DFT results

formula & symmetry & system & method & remark & result & lab value \\
\hline
Pt & Fm-3m & - & EAM (force field) & - & bulk modulus 237 GPa & bulk modulus = 278 GPa (compressibility) \\
intermetallic NbTaAl$_2$ & I4/mmm, #139 & - & PBE & - & DOS within ~0.2 eV of E$_F$ 0.435 states/eV per atom; average v$_F$ 5.769 10⁵ m/s & - \\
RuCoSi & F-43m & - & LDA & - & formation enthalpy -0.07 eV atom⁻¹ & - \\
Na4Br3Cl & Pm-3m & - & PBE & - & effective mass of electrons 0.33 mₑ & - \\
alpha-Sn & Fd-3m, #227 & +3% biaxial strain in the (001) plane & GFN1-xTB (tight binding) & - & lowest zone-center optical phonon frequency (negative if imaginary) 202.0 cm^-1 & - \\
InB$_2$P$_3$ & I-4m2, #119 & - & PBEsol & - & calculated bandgap 0.00 eV & - \\
intermetallic NbPt & P6$_3$/mmc, #194 & - & MACE-MPA-0 (machine-learned potential) & - & formation enthalpy -0.09 eV atom⁻¹ & - \\
rocksalt NaCl & - & +1.5% biaxial strain in the (001) plane, other dimensions held & PBEsol & doubtful & lowest zone-center optical phonon frequency (negative if imaginary) 150.2 cm^-1 & - \\
Mo3Ag & Pm-3m & - & PBEsol & - & atomic volume 15.4 Å3/atom & - \\
intermetallic Ru$_4$TiAl$_3$ & Im-3m, #229 & - & r2SCAN & - & volumetric mass density 8.163 g cm⁻³; average nearest-neighbour interatomic distance 2.602 Å; unit-cell edge length a 6.008 Å; average distance from Al to its 8 nearest neighbors 2.602 Å; average distance from Ti to its 8 nearest neighbors 2.602 Å & - \\
zincblende BeS & F-43m, #216 & +2.4% uniaxial strain along [111], other dimensions held & PBEsol & - & hole eff. mass (directional harmonic avg.) 0.461 mₑ; E(ε) − E(0) 4.700 meV per atom; uniaxial stress (+ tensile, − compressive) 4.689 GPa & - \\
BAlN2 & P3m1 & - & PBEsol & - & bulk modulus 252 GPa & - \\